Calculated properties

Calculations on an isolated pair of neutral Nb and Ta atoms (lowest electronic state found, the interaction energy over the bare nuclei's repulsion) with scalar-relativistic r²SCAN (remark: not checked against measurements) yield a Coulomb screening factor for atoms 0.35 Å apart of 0.0816, a Coulomb screening factor for atoms 0.4 Å apart of 0.0639, a Coulomb screening factor for atoms 0.45 Å apart of 0.0504, a Coulomb screening factor for atoms 0.5 Å apart of 0.0395, a Coulomb screening factor for atoms 0.6 Å apart of 0.0248 and a Coulomb screening factor for atoms 0.7 Å apart of 0.0164.
With scalar-relativistic r²SCAN, we obtain for a neutral Ni atom interacting with a second neutral Ni atom in vacuum (lowest-energy electronic solution found, interaction potential in units of the bare nucleus–nucleus Coulomb energy) (remark: not checked against measurements) a Coulomb screening factor for atoms 2 Å apart of -0.000363.